Within HISS, a V_O–H pair near the Al2O3/GaN(0001) heterointerface (4.8 Å into amorphous Al2O3 from interface 1 (Ga face, (0001), of GaN)) (remark: one site in one model; includes a wider rearrangement of the stack; the defect moves or rebonds away from this site; a lower structure may be missing; the passivant doesn't stay bonded at the defect; not checked against measurements) is found to have a binding energy (positive if bound) relative to a free H atom (Fermi level at the VBM of GaN) of 4.06 eV and a binding energy (positive if bound) relative to a free H atom (Fermi level at mid-gap of GaN) of 2.03 eV.

Within HISS, defect complex of C_O and H near the interface of amorphous SiO2 on amorphous InGaZnO4 (6.4 angstroms inside the InGaZnO4 (amorphous) from interface 2) (remark: one site in one model; includes a wider rearrangement of the stack; an unsure charge correction; its depth differs with its charge; not checked against measurements) is found to have a binding energy (positive if bound) relative to a free H atom (charge +6 before and after) of 0.12 eV, a binding energy (positive if bound) relative to a free H atom (charge +4 before and after) of 0.81 eV, a binding energy (positive if bound) relative to a free H atom (charge +3 before and after) of 3.82 eV, a binding energy (positive if bound) relative to a free H atom (Fermi level at the VBM of amorphous InGaZnO4) of 6.12 eV and a binding energy (positive if bound) relative to a free H atom (Fermi level at mid-gap of amorphous InGaZnO4) of 4.34 eV.

defect complex of N_O and H near the interface of amorphous Al2O3 on amorphous InGaZnO4 (2.7 angstroms inside the InGaZnO4 (amorphous) from interface 2) was studied in HSE06 (remark: one site in one model; a nearby site is lower; a lower state of another sort isn't counted; includes a wider rearrangement of the stack; an unsure charge correction; the passivant doesn't stay bonded at the defect; its depth differs with its charge; not checked against measurements), where its binding energy (positive if bound) relative to a free H atom (charge +3 before and after) equals 4.30 eV.

Within HISS, defect complex of Ge_Zn and H near the interface of amorphous HfO2 on amorphous InGaZn4O7 (1.7 angstroms inside the InGaZn4O7 (amorphous) from interface 1) (remark: one site in one model; not checked against measurements) is found to have a binding energy (positive if bound) relative to a free H atom (Fermi level at the VBM of amorphous InGaZn4O7) of 6.07 eV, a binding energy (positive if bound) relative to a free H atom (Fermi level at mid-gap of amorphous InGaZn4O7) of 4.37 eV and a binding energy (positive if bound) relative to a free H atom (Fermi level at the CBM of amorphous InGaZn4O7) of 2.67 eV.

Within HSE06, an O vacancy with added H near the interface of amorphous ZrO2 on amorphous Al2O3 (1.9 Å into the amorphous Al2O3 from interface 1) (remark: one site in one model; a lower structure may be missing; the passivant doesn't stay bonded at the defect; includes a wider rearrangement of the stack; not checked against measurements) is found to have a binding energy (positive if bound) relative to a free H atom (Fermi level at the VBM of amorphous ZrO2) of 5.27 eV and a binding energy (positive if bound) relative to a free H atom (Fermi level at mid-gap of amorphous ZrO2) of 2.74 eV.

a near-interface P–H complex (P on the Si site) in SiO2/Si(001) (d_int = 7.8 Å (in Si, from interface #1)) was studied in HISS (remark: one site in one model; the passivant doesn't stay bonded at the defect; not checked against measurements), where its binding energy (positive if bound) relative to a free H atom (Fermi level at the VBM of Si) equals 1.15 eV, its binding energy (positive if bound) relative to a free H atom (Fermi level at mid-gap of Si) equals 0.90 eV and its binding energy (positive if bound) relative to a free H atom (Fermi level at the CBM of Si) equals 1.60 eV.